gas-phase dissociative ionization e⁻ + InMe(OAc) → InMe⁺ + OAc + 2 e⁻ by r2SCAN-D4//ωB97X-D3(BJ) (remark: not checked against measurements) => thermochemical threshold energy at 0 K 10.06 eV
gas-phase dissociative ionization e⁻ + IrCp(C2Me2)(CO) → IrCp(CO)⁺ + MeC≡CMe + 2 e⁻, C2Me2: 2-butyne by ωB97M-V//ωB97X-D3(BJ) (remark: not checked against measurements) => thermochemical threshold energy at 0 K 9.34 eV
the gas-phase ion-pair formation e⁻ + Si(SiMe3)Cl2 → Si(SiMe3)Cl⁺ + Cl⁻ + e⁻ by CCSD(T)//ωB97X-D3(BJ) (remark: not checked against measurements) => thermochemical threshold energy at 0 K 7.59 eV
gas-phase dissociative ionization e⁻ + BH2(SMe) → BH(SMe) + H⁺ + 2 e⁻ by B2GP-PLYP-D3(BJ)//ωB97X-D3(BJ) (remark: not checked against measurements) => thermochemical threshold energy at 0 K 17.91 eV
gas-phase dissociative ionization e⁻ + SiH2(OEt) → SiH2 + OEt⁺ (rearranged) + 2 e⁻ by ωB97M-V//ωB97X-D3(BJ) (remark: not checked against measurements) => thermochemical threshold energy at 0 K 9.82 eV
dissociation of an isolated MoH(CO) molecule into Mo(CO) and H⁻ upon capture of a free electron by ωB97M-V//ωB97X-D3(BJ) (remark: not checked against measurements) => thermochemical threshold energy at 0 K 2.17 eV
the gas-phase dissociative ionization e⁻ + Co(MeCp)(CO) → Co(MeCp)⁺ + CO + 2 e⁻ by r2SCAN-D4//ωB97X-D3(BJ) (remark: not checked against measurements) => thermochemical threshold energy at 0 K 9.17 eV
the gas-phase ion-pair formation e⁻ + SnH(OMe)3 → SnH(OMe)2⁻ + OCH3⁺ (rearranged) + e⁻ by r2SCAN-D4//ωB97X-D3(BJ) (remark: not checked against measurements) => thermochemical threshold energy at 0 K 7.95 eV
gas-phase ion-pair formation e⁻ + ZnMeEt → ZnMe⁻ + C2H5⁺ + e⁻ by r2SCAN-D4//ωB97X-D3(BJ) (remark: not checked against measurements) => thermochemical threshold energy at 0 K 10.20 eV
the gas-phase dissociative ionization e⁻ + TeH(OMe) → TeH + OCH3⁺ (rearranged) + 2 e⁻ by PBE0-D3(BJ)//ωB97X-D3(BJ) (remark: not checked against measurements) => thermochemical threshold energy at 0 K 9.22 eV
gas-phase ion-pair formation e⁻ + SiPh(OMe) → Si(OMe)⁺ + Ph⁻ + e⁻ by r2SCAN-D4//ωB97X-D3(BJ) (remark: not checked against measurements) => thermochemical threshold energy at 0 K 8.95 eV
polar dissociation of an isolated IrCl(PF3)2 molecule to IrCl(PF3)⁻ and PF3⁺ by electron impact by B2GP-PLYP-D3(BJ)//ωB97X-D3(BJ) (remark: not checked against measurements; includes a large, rough spin-orbit shift) => thermochemical threshold energy at 0 K 10.59 eV
dissociative electron attachment to gas-phase MoOS yielding MoO⁻ + S by B2GP-PLYP-D3(BJ)//ωB97X-D3(BJ) (remark: not checked against measurements; a ground state's spin is unsure) => thermochemical threshold energy at 0 K 3.95 eV
gas-phase dissociative ionization e⁻ + SiCpF2 → SiF2 + Cp⁺ + 2 e⁻ by PBE0-D3(BJ)//ωB97X-D3(BJ) (remark: not checked against measurements) => thermochemical threshold energy at 0 K 9.41 eV
the gas-phase dissociative electron attachment e⁻ + InCl3(NH3) → InCl2(NH3)⁻ + Cl by r2SCAN-D4//ωB97X-D3(BJ) (remark: not checked against measurements) => thermochemical threshold energy at 0 K 1.35 eV
gas-phase ion-pair process e⁻ + BH(OH)2 → BH(OH)⁺ + OH⁻ + e⁻ by r2SCAN-D4//ωB97X-D3(BJ) (remark: not checked against measurements) => thermochemical threshold energy at 0 K 11.67 eV
electron-induced heterolytic cleavage OsF5 → OsF4⁺ + F⁻ in the gas phase by B2GP-PLYP-D3(BJ)//ωB97X-D3(BJ) (remark: not checked against measurements; a ground state's spin is unsure) => thermochemical threshold energy at 0 K 10.92 eV
the gas-phase dissociative ionization e⁻ + CF3OCF3 → CF3O + CF3⁺ + 2 e⁻, parent molecule: bis(trifluoromethyl) ether by CCSD(T)//ωB97X-D3(BJ) => thermochemical threshold energy at 0 K 13.62 eV
SnH2(NCO)⁺ formation from gas-phase SnH3(NCO) (e⁻ + SnH3(NCO) → SnH2(NCO)⁺ + H + 2e⁻) by ωB97M-V//ωB97X-D3(BJ) (remark: not checked against measurements) => thermochemical threshold energy at 0 K 10.91 eV
dissociative ionization of gaseous SiCl(NH3) to SiCl⁺ + NH3 + 2e⁻ by electron impact by CCSD(T)//ωB97X-D3(BJ) (remark: not checked against measurements) => thermochemical threshold energy at 0 K 8.12 eV
NO⁺ formation from gas-phase NO2 (e⁻ + NO2 → NO⁺ + O + 2e⁻) by B2GP-PLYP-D3(BJ)//ωB97X-D3(BJ) (remark: not checked against measurements) => thermochemical threshold energy at 0 K 12.44 eV
the gas-phase dissociative electron attachment e⁻ + Y(OH) → Y + OH⁻ by r2SCAN-D4//ωB97X-D3(BJ) (remark: not checked against measurements; an atom's spin-orbit lowering may be too small) => thermochemical threshold energy at 0 K 3.67 eV
electron-induced heterolytic cleavage CHClBr2 → CHClBr⁺ + Br⁻ in the gas phase by PBE0-D3(BJ)//ωB97X-D3(BJ) (remark: not checked against measurements) => thermochemical threshold energy at 0 K 7.41 eV
gas-phase dissociative ionization e⁻ + Ga(MeCp)Me → GaMe + MeCp⁺ + 2 e⁻ by ωB97M-V//ωB97X-D3(BJ) (remark: not checked against measurements; a ground state's spin is unsure) => thermochemical threshold energy at 0 K 9.11 eV
the gas-phase dissociative electron attachment e⁻ + Rh(acac)(C2H4)2 → Rh(C2H4)2 + acac⁻, acac: acetylacetonato by ωB97M-V//ωB97X-D3(BJ) (remark: not checked against measurements) => thermochemical threshold energy at 0 K 0.91 eV
the gas-phase dissociative electron attachment e⁻ + Si(O)MeF → SiOF⁻ + CH3 by ωB97M-V//ωB97X-D3(BJ) (remark: not checked against measurements) => thermochemical threshold energy at 0 K 0.82 eV
the gas-phase dissociative electron attachment e⁻ + SiMe2Cl2 → SiMe2Cl⁻ + Cl by r2SCAN-D4//ωB97X-D3(BJ) (remark: not checked against measurements) => thermochemical threshold energy at 0 K 3.52 eV
gas-phase dissociative electron attachment e⁻ + AlH(iBu) → AlH⁻ + iBu by PBE0-D3(BJ)//ωB97X-D3(BJ) (remark: not checked against measurements) => thermochemical threshold energy at 0 K 1.57 eV
capture of a free electron by vapor-phase Si(CF3)3 with dissociation to Si(CF3)2⁻ + CF3 by PBE0-D3(BJ)//ωB97X-D3(BJ) (remark: not checked against measurements) => thermochemical threshold energy at 0 K -0.09 eV
gas-phase dissociative electron attachment e⁻ + AlEt2Cl → AlEtCl⁻ + C2H5 by CCSD(T)//ωB97X-D3(BJ) (remark: not checked against measurements) => thermochemical threshold energy at 0 K 1.67 eV
gas-phase ion-pair formation e⁻ + Se(NEtMe)(OH) → Se(OH)⁻ + NEtMe⁺ (rearranged) + e⁻ by B2GP-PLYP-D3(BJ)//ωB97X-D3(BJ) (remark: not checked against measurements) => thermochemical threshold energy at 0 K 5.71 eV
capture of a free electron by vapor-phase Fe(CO)2(NO)2 with dissociation to Fe(CO)2(NO)⁻ + NO by ωB97M-V//ωB97X-D3(BJ) (remark: not checked against measurements; spin-contaminated; a ground state's spin is unsure) => thermochemical threshold energy at 0 K -0.09 eV